Calculated properties

HSE06 predicts that Ba(Y) in Al1 Ba2 Se5 Y1 (space group P-1, No. 2) has a transition level above valence band (+1/-1) of 0.64 eV and a transition level below conduction band (+1/-1) of 1.89 eV. r2SCAN+rVV10 with HSE06 band edges predicts that Li on Cd's site in MgCd4Te5 (space group I-4m2) (site 4e at 0 0 0.2) has a transition level above valence band (0/-1) of 0.07 eV and a transition level below conduction band (0/-1) of 1.79 eV.